[DFT (r2SCAN)] near-interface O interstitial in HfO2/Si(001), 0.6 Å into the Si from interface 2, the lower (001) face of Si against HfO2, bonded to 2 Si at charge +2, bonded to 2 Si at charge 0, Fermi level at the VBM of Si, against O2 molecules (remark: one site in one model; not checked against measurements): defect formation energy in charge state +2 = -4.29 eV, defect formation energy in charge state +1 = -3.55 eV, defect formation energy in charge state 0 = -4.06 eV
[optB88-vdW//rev-vdW-DF2] SiH2Cl adsorbed on Si-terminated IrSi(011) (axes b < a < c) precovered with 2.5 CH2CHCH2 per nm², A = 1.57 nm² (remark: the same calculation in rev-vdW-DF2 missed its lab check on clean surfaces): formation energy relative to SiH4(g), HCl(g) and H2(g) = -2.49 eV, ΔE_ads relative to the clean surface (positive = weaker adsorption) = -0.17 eV
[DD-PBE0] Cl interstitial in amorphous Ga-Zn-O (Ga:Zn = 1:2), at a site where it rests at charge -1 as a chloride ion, with Cl bonded to Zn at 2.29 Å, Zn at 2.59 Å, Zn at 2.78 Å, Zn at 2.79 Å, Fermi level at the conduction band minimum, against ½Cl2 (remark: a learned potential made the glass; not checked against measurements; one site in one model; includes a lasting rearrangement of the glass): formation energy in charge state -1 = -1.88 eV
[DFT (r2SCAN)] interstitial In near the interface of amorphous Al2O3 on amorphous InGa3Zn2O8, 3.8 Å into the amorphous InGa3Zn2O8 from interface 1, bonded to 5 O at charge +3, Fermi level at the VBM of amorphous InGa3Zn2O8, against tetragonal In (remark: one site in one model; includes a wider rearrangement of the stack; the defect moves or rebonds away from this site; not converged with the cell's size; not checked against measurements): defect formation energy in charge state +3 = -4.71 eV